When a C atom (bonded to H, 2 C and Mg; one of 5 alike) of adsorbed MgCp2 (with a ligand detached from its metal) on bare (010) surface of NiSi (space group Pnma, b < a and b < c) (coverage 0.89 per nm²) is calculated with r2SCAN ΔSCF on r2SCAN+rVV10 geometries (remark: not checked against measurements; the thin slab distorts; the surface is metastable, as it has a lower form; partly dissociated, with a bond stretched by over 18%; at best metastable, as a reacted form is lower), the initial-state part of the C 1s shift (relative to C bonded to H, 2 C and Mg in gaseous MgCp2, after adding the adsorbate-free surface's work function) is 0.70 eV.
When a C atom (bonded to 3 H and C) of intact adsorbed BuSH on bare W(110) (coverage 0.88 per nm²) is calculated with r2SCAN ΔSCF on r2SCAN+rVV10 geometries (remark: not checked against measurements; at best metastable, as a reacted form is lower), the initial-state part of the C 1s shift (relative to C bonded to 3 H and C in gaseous BuSH, after adding the adsorbate-free surface's work function) is 0.77 eV.